First-principles data

r²SCAN+rVV10//rev-vdW-DF2 gives the reaction SiIOH* → SiOH* + I* on Si-terminated Mo5Si3(110) (remark: not checked against measurements) a ΔE_rxn (species adsorbed separately) of -0.68 eV.